Computed values

LAK on r2SCAN geometries predicts that an In atom (bonded to 5 O; 3.75 Å from the defect) at interstitial H (charge +1; as a hydroxyl; nearest metals Zn at 2.3 Å, Zn at 2.5 Å, In at 2.7 Å, Zn at 2.7 Å and In at 2.9 Å) in amorphous In-Zn-O with In:Zn = 1:1 (remark: such values missed their lab check, which had only other elements; a learned potential made the glass; includes a lasting rearrangement of the glass) has a quadrupole coupling C_Q of ¹¹⁵In of 248 MHz.

HSE06 on r2SCAN geometries predicts that an In atom (bonded to 4 O and 1 H; to 5 O without the defect; 1.81 Å from the defect) at an O vacancy holding one H (charge -1; as H on metal; the missing O was bonded to 1 In and 2 Zn; nearest metals Zn at 1.9 Å, In at 2.4 Å, Zn at 2.8 Å, Ga at 3.2 Å and Ga at 3.4 Å) in low-density amorphous InGaZnO4 (5.24 g/cm³) (remark: such values missed their lab check, which had only other elements; a learned potential made the glass; metals trap two of the electrons, and in HSE06 such forms are almost never as stable as charge +1) has a quadrupole coupling C_Q of ¹¹⁵In of 384 MHz.

r2SCAN predicts that an In atom (bonded to 6 O at 2.13 to 2.23 Å) in amorphous In-Ga-O with In:Ga = 3:1 (pristine structure from quench run 2) (remark: such values missed their lab check, which had only other elements; a learned potential made the glass; the sign means little, as η is near 1) has a quadrupole coupling C_Q of ¹¹⁵In of -73 MHz and a field-gradient asymmetry η of 0.93.

HSE06 on r2SCAN geometries predicts that an In atom (bonded to 5 O at 2.10 to 2.15 Å) in amorphous In-Ga-Zn oxide (In:Ga:Zn = 2:2:1) (defect-free, quenched sample 4) (remark: such values missed their lab check, which had only other elements; a learned potential made the glass) has a quadrupole coupling C_Q of ¹¹⁵In of 245 MHz.

r2SCAN gives an In atom (bonded to 5 O; 3.31 Å from the defect) at interstitial H (charge +1; as a hydroxyl; nearest metals Zn at 2.5 Å, Zn at 2.5 Å, In at 2.7 Å, In at 2.9 Å and Zn at 3.1 Å) in amorphous In-Zn-O with In:Zn = 1:2 (remark: such values missed their lab check, which had only other elements; a learned potential made the glass; includes a lasting rearrangement of the glass) a quadrupole coupling C_Q of ¹¹⁵In of -200 MHz and a field-gradient asymmetry η of 0.50.

HSE06 on r2SCAN geometries predicts that an In atom (bonded to 5 O at 2.03 to 2.22 Å) in amorphous In-Ga-Zn oxide (In:Ga:Zn = 4:1:1) (defect-free, quenched sample 3) (remark: such values missed their lab check, which had only other elements; a learned potential made the glass) has a quadrupole coupling C_Q of ¹¹⁵In of 151 MHz.

r2SCAN with semicore states predicts that an In atom (bonded to 6 O at 2.07 to 2.33 Å) in amorphous mixed oxide of indium, gallium and zinc in the atomic proportions 10:1:1 (pristine structure from quench run 2) (remark: such values missed their lab check, which had only other elements; a learned potential made the glass) has a quadrupole coupling C_Q of ¹¹⁵In of 216 MHz.

HSE06 on r2SCAN geometries gives an In atom (bonded to 6 O; 3.88 Å from the defect) at interstitial H (charge -1; as a hydroxyl; nearest metals Zn at 2.5 Å, Zn at 2.6 Å, Ga at 2.7 Å, In at 2.8 Å and Ga at 3.0 Å) in amorphous mixed oxide of indium, gallium and zinc in the atomic proportions 2:1:1 (remark: such values missed their lab check, which had only other elements; a learned potential made the glass; the structure isn't a minimum in HSE06; metals trap two of the electrons, and in HSE06 such forms are almost never as stable as charge +1; includes a lasting rearrangement of the glass) a quadrupole coupling C_Q of ¹¹⁵In of -336 MHz.

HSE06 on r2SCAN geometries predicts that an In atom (bonded to 6 O; 3.63 Å from the defect) at an O vacancy holding one H (charge -1; as H on metal; the missing O was bonded to 1 In and 2 Ga; nearest metals Ga at 2.0 Å, In at 2.1 Å, Ga at 2.2 Å, Ga at 2.6 Å and Ga at 3.4 Å) in amorphous mixed oxide of indium, gallium and zinc in the atomic proportions 2:3:1 (remark: such values missed their lab check, which had only other elements; a learned potential made the glass; it may ionize in a larger cell; metals trap two of the electrons, and in HSE06 such forms are almost never as stable as charge +1) has a quadrupole coupling C_Q of ¹¹⁵In of -111 MHz.

r2SCAN with semicore states gives an In atom (bonded to 5 O at 2.07 to 2.25 Å) in amorphous mixed oxide of indium, gallium and zinc in the atomic proportions 1:1:2 (pristine structure from quench run 6) (remark: such values missed their lab check, which had only other elements; a learned potential made the glass; the sign means little, as η is near 1) a quadrupole coupling C_Q of ¹¹⁵In of 240 MHz.

HSE06 on r2SCAN geometries predicts that an In atom (bonded to 6 O; 3.50 Å from the defect) at interstitial H (charge -1; as H on metal; nearest metals Zn at 1.6 Å, Ga at 1.8 Å, In at 3.0 Å, Zn at 3.5 Å and In at 3.5 Å) in amorphous In-Ga-Zn oxide (In:Ga:Zn = 2:1:2) (remark: such values missed their lab check, which had only other elements; a learned potential made the glass; usually not the lowest form at this charge; includes a lasting rearrangement of the glass) has a quadrupole coupling C_Q of ¹¹⁵In of -135 MHz.

LAK on r2SCAN geometries predicts that an In atom (bonded to 5 O; 2.97 Å from the defect) at interstitial H (charge -1; as a hydroxyl; nearest metals In at 2.7 Å, In at 2.8 Å, In at 2.9 Å, In at 3.0 Å and Zn at 3.1 Å) in amorphous mixed oxide of indium, gallium and zinc in the atomic proportions 3:1:1 (remark: such values missed their lab check, which had only other elements; a learned potential made the glass; metals trap two of the electrons, and in HSE06 such forms are almost never as stable as charge +1; includes a lasting rearrangement of the glass) has a quadrupole coupling C_Q of ¹¹⁵In of 72 MHz.

LAK on r2SCAN geometries predicts that an In atom (bonded to 5 O and 1 H; to 5 O without the defect; 2.26 Å from the defect) at an O vacancy holding two H (charge 0; as two H on metals; the missing O was bonded to 4 In; nearest metals In at 2.1 Å, In at 2.2 Å, In at 2.6 Å, In at 2.6 Å and In at 3.3 Å) in amorphous mixed oxide of indium, gallium and zinc in the atomic proportions 4:2:3 (remark: such values missed their lab check, which had only other elements; a learned potential made the glass) has a quadrupole coupling C_Q of ¹¹⁵In of -363 MHz.

LAK on r2SCAN geometries predicts that an In atom (bonded to 6 O at 2.03 to 2.50 Å) in amorphous mixed oxide of indium, gallium and zinc in the atomic proportions 5:1:3 (pristine structure from quench run 2) (remark: such values missed their lab check, which had only other elements; a learned potential made the glass) has a quadrupole coupling C_Q of ¹¹⁵In of -335 MHz.

r2SCAN gives an In atom (bonded to 5 O; 2.72 Å from the defect) at interstitial H (charge -1; as H on metal; nearest metals Zn at 1.6 Å, Zn at 1.6 Å, In at 2.7 Å, Zn at 3.1 Å and Zn at 3.2 Å) in amorphous mixed oxide of indium, gallium and zinc in the atomic proportions 1:3:6 (remark: such values missed their lab check, which had only other elements; a learned potential made the glass; usually not the lowest form at this charge; includes a lasting rearrangement of the glass) a quadrupole coupling C_Q of ¹¹⁵In of -364 MHz and a field-gradient asymmetry η of 0.58.

LAK on r2SCAN geometries predicts that an In atom (bonded to 6 O; 2.73 Å from the defect) at an O vacancy holding two H (charge +2; as one H on metal and a hydroxyl; the missing O was bonded to 2 In, 1 Ga and 1 Zn; nearest metals In at 2.0 Å, In at 2.2 Å, Ga at 2.2 Å, Zn at 2.9 Å and Ga at 3.4 Å) in amorphous mixed oxide of indium, gallium and zinc in the atomic proportions 3:1:2 (remark: such values missed their lab check, which had only other elements; a learned potential made the glass) has a quadrupole coupling C_Q of ¹¹⁵In of -164 MHz.

LAK on r2SCAN geometries gives an In atom (bonded to 6 O at 2.14 to 2.30 Å) in In2O3 with an amorphous structure (pristine structure from quench run 2) (remark: such values missed their lab check, which had only other elements; a learned potential made the glass) a quadrupole coupling C_Q of ¹¹⁵In of -141 MHz.

r2SCAN predicts that an In atom (bonded to 5 O; 2.99 Å from the defect) at interstitial H (charge +1; as a hydroxyl; nearest metals Ga at 2.5 Å, Ga at 2.6 Å, In at 2.7 Å, In at 3.0 Å and In at 3.0 Å) in amorphous In-Ga-O with In:Ga = 1:1 (remark: such values missed their lab check, which had only other elements; a learned potential made the glass) has a quadrupole coupling C_Q of ¹¹⁵In of -113 MHz and a field-gradient asymmetry η of 0.89.

HSE06 on r2SCAN geometries predicts that an In atom (bonded to 6 O at 2.05 to 2.38 Å) in amorphous In-Zn-O with In:Zn = 5:1 (pristine structure from quench run 1) (remark: such values missed their lab check, which had only other elements; a learned potential made the glass) has a quadrupole coupling C_Q of ¹¹⁵In of -291 MHz.

r2SCAN predicts that an In atom (bonded to 5 O and 1 H; to 5 O without the defect; 1.99 Å from the defect) at an O vacancy holding one H (charge -1; as H on metal; the missing O was bonded to 3 In and 1 Zn; nearest metals In at 1.8 Å, In at 2.0 Å, Zn at 2.1 Å, In at 3.2 Å and In at 3.4 Å) in amorphous In-Zn-O with In:Zn = 2:1 (remark: such values missed their lab check, which had only other elements; a learned potential made the glass; it may ionize in a larger cell; metals trap two of the electrons, and in HSE06 such forms are almost never as stable as charge +1; includes a lasting rearrangement of the glass) has a quadrupole coupling C_Q of ¹¹⁵In of -156 MHz and a field-gradient asymmetry η of 0.56.

HSE06 on r2SCAN geometries predicts that an In atom (bonded to 6 O; 3.64 Å from the defect) at interstitial H (charge -1; as H on metal; nearest metals In at 1.8 Å, In at 2.0 Å, Ga at 2.8 Å, In at 3.0 Å and In at 3.6 Å) in amorphous In-Ga oxide (In:Ga = 1:2) (remark: such values missed their lab check, which had only other elements; a learned potential made the glass; usually not the lowest form at this charge; includes a lasting rearrangement of the glass) has a quadrupole coupling C_Q of ¹¹⁵In of 160 MHz.

HSE06 on r2SCAN geometries gives an In atom (with a share of the trapped electrons; neighbours O at 2.10, 2.16, 2.22 and 2.31 Å; nearest metal In at 2.82 Å; 5.3 Å from the defect) at interstitial H (charge -1; as a hydroxyl; nearest metals In at 2.6 Å, In at 2.7 Å, In at 2.9 Å, In at 2.9 Å and Ga at 3.2 Å) in amorphous mixed oxide of indium, gallium and zinc in the atomic proportions 3:2:1 (remark: such values missed their lab check, which had only other elements; a learned potential made the glass; it may ionize in a larger cell; metals trap two of the electrons, and in HSE06 such forms are almost never as stable as charge +1) a quadrupole coupling C_Q of ¹¹⁵In of 400 MHz and a field-gradient asymmetry η of 0.62.

r2SCAN gives an In atom (bonded to 5 O; 2.58 Å from the defect) at interstitial H (charge +1; as a hydroxyl; nearest metals Zn at 2.5 Å, In at 2.6 Å, Zn at 2.6 Å, Zn at 2.6 Å and Zn at 2.6 Å) in amorphous In-Zn-O with In:Zn = 1:3 (remark: such values missed their lab check, which had only other elements; a learned potential made the glass) a quadrupole coupling C_Q of ¹¹⁵In of 276 MHz and a field-gradient asymmetry η of 0.79.

r2SCAN gives an In atom (bonded to 5 O at 2.06 to 2.16 Å) in amorphous mixed oxide of indium, gallium and zinc in the atomic proportions 1:2:1 (pristine structure from quench run 2) (remark: such values missed their lab check, which had only other elements; a learned potential made the glass) a quadrupole coupling C_Q of ¹¹⁵In of 152 MHz and a field-gradient asymmetry η of 0.23.